Computed values

With r2SCAN+rVV10 on r2SCAN geometries, we obtain for one impact of a neutral 35 eV Ar atom on Mo(110), with half a layer of O in threefold hollows (2×1) (incident along the normal, aimed at a point 0.1 Å from the highest Mo atom, on a line that passes 1.77 Å from O 1.1 Å above the top and 1.78 Å from O 1.1 Å above the top, slab at 0 K, at the moment of the greatest force on the projectile) (remark: not checked against measurements; one trajectory, not a mean) an E_pot − E_pot(slab at rest, projectile at ∞) of 23.93 eV.
With r2SCAN+rVV10, we obtain for a neutral Al atom on Si's site in clean Si(001)-2×1 with +1.5% in-plane biaxial strain (lateral cell area of 2.44 nm²) (remark: this method missed its lab check; a bare dimer is flat rather than buckled in some state; includes a rearrangement of the surface; may include the trapping of the dopant's carrier; on this stretched face a flat dimer may be lower) a ΔE_seg (L9 → L4, sub-dimer-row site), <0 favourable of -0.30 eV.
Calculations on an O atom (of a hydroxyl; neighbours Zn at 2.13 Å (which has 4 O), In at 2.24 Å (6 O), In at 2.40 Å (5 O); H at 0.990 Å; 0.99 Å from the defect) at interstitial H (charge +1; as a hydroxyl; nearest metals Zn at 2.2 Å, In at 2.6 Å, In at 2.7 Å, In at 2.7 Å and In at 2.9 Å) in amorphous ternary oxide containing indium and zinc in a mole ratio of 1 to 1 with r2SCAN with a full core hole (remark: such values missed their lab check; a learned potential made the glass) yield an O K-edge NEXAFS onset shift referenced to the same atom without the defect of 1.67 eV and a centre-of-gravity shift of the O K-edge absorption spectrum with respect to the same atom in the defect-free cell of 0.78 eV.
Calculations on the reaction Zn(C2H5)2* → Zn(C2H5)* + C2H5* on Ru(0001) precovered with 5.9 Cl per nm² (1.02 nm² cell) with optB88-vdW//rev-vdW-DF2 (remark: the same calculation in rev-vdW-DF2 missed its lab check on clean surfaces' barriers; no saddle was found on the path) yield an apparent activation energy along the proposed path, relative to the reactant in the gas phase of -1.15 eV.